First-principles data

| compound | case | functional | remark | result |
|---|---|---|---|---|
| (100) silicon with a 2×1 dimer reconstruction and every dimer atom singly Br-terminated | etch step (*Si)2(*SiBr)SiBr + HF(g) → (*Si)2(*SiBr)SiF + HBr(g) (HF replacing Br), lateral cell size: 1.18 nm² | transition-state theory on HSE06-D3(BJ)//r2SCAN+rVV10 | r2SCAN+rVV10 missed its lab check on barriers | log10(r/s⁻¹) for barrier crossing per vacant site from the gas at 1 Torr and 25 °C -14.9; log10(r/s⁻¹) for barrier crossing per vacant site from the gas at 1 Torr and 250 °C -7.3; log10(r/s⁻¹) for barrier crossing per vacant site from the gas at 1 Torr and 600 °C -3.1; decadic logarithm of the barrier-crossing rate constant in s⁻¹ from the adsorbed state at 25 °C -6.8 |
| Si0.5Ge0.5(100)-(2×1), with one F on each dimer atom | etch step (*Ge)(*GeF)(*Si)SiF + HF(g) → (*Ge)(*GeF)SiF2 + *SiH (HF breaking the Si-Si back bond), at the Si that starts bonded to F at 1.59, Si at 2.35, Ge at 2.39 and Ge at 2.47 Å, whose 2.35 Å bond breaks, 1.22 nm² cell | transition-state theory on HSE06-D3(BJ)//r2SCAN+rVV10 with a ωB97M-V cluster correction | r2SCAN+rVV10 missed its lab check on barriers; one random arrangement of the alloy | log10(r/s⁻¹) for barrier crossing per vacant site from the gas at 1 Torr and 25 °C -18.4; log10(r/s⁻¹) for barrier crossing per vacant site from the gas at 1 Torr and 250 °C -9.3; log10(r/s⁻¹) for barrier crossing per vacant site from the gas at 1 Torr and 600 °C -4.4; decadic logarithm of the barrier-crossing rate constant in s⁻¹ from the adsorbed state at 25 °C -16.2; decadic logarithm of the barrier-crossing rate constant in s⁻¹ from the adsorbed state at 250 °C -3.9; decadic logarithm of the barrier-crossing rate constant in s⁻¹ from the adsorbed state at 600 °C 2.7 |
| 2×1-reconstructed Ge(001), otherwise H-terminated | reaction H2S(g) → SH* + H* (dissociative adsorption) at the two atoms of one dimer (bare Ge and bare Ge), 2.56 nm² simulation cell | transition-state theory on HSE06-D3(BJ)//r2SCAN+rVV10 with a ωB97M-V cluster correction | r2SCAN+rVV10 missed its lab check on barriers | log10(rate/s⁻¹) per free site from the gas at 1 Torr, 300 °C 3.8; log10(rate/s⁻¹) per free site from the gas at 1 Torr, 400 °C 3.6; log10(rate/s⁻¹) per free site from the gas at 1 Torr, 500 °C 3.4; log k (base 10, s⁻¹) referenced to the adsorbed state, T = 300 °C 8.3; log k (base 10, s⁻¹) referenced to the adsorbed state, T = 400 °C 8.8; log k (base 10, s⁻¹) referenced to the adsorbed state, T = 500 °C 9.2 |
| α-cristobalite SiO2(101) with 4.9 single silanols per nm² | etch step (*O)3Si(CF3) + HCl(g) → (*O)3SiCl + CHF3(g) (HCl replacing CF3), 1.63 nm² cell | transition-state theory on HSE06-D3(BJ)//r2SCAN+rVV10 with a ωB97M-V cluster correction | r2SCAN+rVV10 missed its lab check on barriers | log10(r/s⁻¹) for barrier crossing per vacant site from the gas at 1 Torr and 25 °C -40.2; log10(r/s⁻¹) for barrier crossing per vacant site from the gas at 1 Torr and 250 °C -21.6; log10(r/s⁻¹) for barrier crossing per vacant site from the gas at 1 Torr and 600 °C -11.7; decadic logarithm of the barrier-crossing rate constant in s⁻¹ from the adsorbed state at 25 °C -34.8; decadic logarithm of the barrier-crossing rate constant in s⁻¹ from the adsorbed state at 250 °C -14.5; decadic logarithm of the barrier-crossing rate constant in s⁻¹ from the adsorbed state at 600 °C -3.8 |
| β-Si3N4(0001) with 6.0 F and 6.0 NH per nm² | ligand transfer F* + Al(CH3)3 → CH3* + AlF(CH3)2, which hands CH3 to a top Si atom (originally bonded to 3 N and 1 F), 1.50 nm² cell | transition-state theory on HSE06-D3(BJ)//r2SCAN+rVV10 | r2SCAN+rVV10 missed its lab check on barriers; a higher saddle may lie on the way | log10(rate/s⁻¹) per free site, from the gas at 1 Torr and 150 °C -11.8; log10(rate/s⁻¹) per free site, from the gas at 1 Torr and 250 °C -9.8; log10(rate/s⁻¹) per free site, from the gas at 1 Torr and 350 °C -8.5; common logarithm of the elementary-step rate constant in s⁻¹ at 150 °C, referenced to the adsorbed state -7.2; common logarithm of the elementary-step rate constant in s⁻¹ at 250 °C, referenced to the adsorbed state -3.8; common logarithm of the elementary-step rate constant in s⁻¹ at 350 °C, referenced to the adsorbed state -1.4 |
| bare anatase TiO2(101) | etch step PF3(g) → F (on 1 Ti) + PF2 (on 1 O and 1 Ti) (PF3 breaking its P-F bond), 1.16 nm² cell | transition-state theory on RPBE//r2SCAN+rVV10 | not checked against measurements | log10(r/s⁻¹) for barrier crossing per vacant site from the gas at 1 Torr and 25 °C -17.1; log10(r/s⁻¹) for barrier crossing per vacant site from the gas at 1 Torr and 250 °C -9.3; log10(r/s⁻¹) for barrier crossing per vacant site from the gas at 1 Torr and 600 °C -4.9 |
| clean (110) surface of GaP | reaction AsH3(g) → AsH2* + H* (dissociative adsorption; AsH2 goes to the Ga atom and H to the P atom) at two bonded surface atoms (bare Ga and bare P), computational cell spanning 1.25 nm^2 | transition-state theory on RPBE//r2SCAN+rVV10 | r2SCAN+rVV10 missed its lab check on barriers | log10(r/s⁻¹) per free site from the gas at 1 Torr and 400 °C -4.5; log10(r/s⁻¹) per free site from the gas at 1 Torr and 550 °C -3.1; log10(r/s⁻¹) per free site from the gas at 1 Torr and 700 °C -2.2 |
| clean Si0.75Ge0.25(001)-2×1 | reaction SiH4(g) → SiH3* + H* (dissociative adsorption) at the two atoms of one dimer (bare Si and bare Si), 2.41 nm² cell | transition-state theory on HSE06-D3(BJ)//r2SCAN+rVV10 | r2SCAN+rVV10 missed its lab check on barriers; one random arrangement of the alloy | log10(rate/s⁻¹) per free site from the gas at 1 Torr, 400 °C 3.8; log10(rate/s⁻¹) per free site from the gas at 1 Torr, 600 °C 3.6; log10(rate/s⁻¹) per free site from the gas at 1 Torr, 800 °C 3.6; log10(rate/s⁻¹) per free site from the gas at 1 Torr, 1000 °C 3.6; log k (base 10, s⁻¹) referenced to the adsorbed state, T = 400 °C 9.6; log k (base 10, s⁻¹) referenced to the adsorbed state, T = 600 °C 10.2 |
| clean Si(001)-2×1, with one C atom just under the site | reaction PH3(g) → PH2* + H* (dissociative adsorption) at the two atoms of one dimer (bare Si and bare Si), 2.36 nm² cell | transition-state theory on rev-vdW-DF2//r2SCAN+rVV10 | r2SCAN+rVV10 missed its lab check on barriers | log10(rate/s⁻¹) per free site from the gas at 1 Torr, 400 °C 4.8; log10(rate/s⁻¹) per free site from the gas at 1 Torr, 600 °C 4.3; log10(rate/s⁻¹) per free site from the gas at 1 Torr, 800 °C 4.0; log10(rate/s⁻¹) per free site from the gas at 1 Torr, 1000 °C 3.8 |
| 2×2 Ga adatom structure of clean GaN(0001) | reaction CH4(g) → CH3* + H* (dissociative adsorption; CH3 goes to the Ga rest atom and H to the Ga adatom) at an adatom and the nearest rest atom (bare Ga and bare Ga), 1.05 nm² simulation cell | transition-state theory on RPBE//r2SCAN+rVV10 | r2SCAN+rVV10 missed its lab check on barriers | log10(rate/s⁻¹) per free site from the gas at 1 Torr, 700 °C -4.9; log10(rate/s⁻¹) per free site from the gas at 1 Torr, 900 °C -3.4; log10(rate/s⁻¹) per free site from the gas at 1 Torr, 1100 °C -2.3 |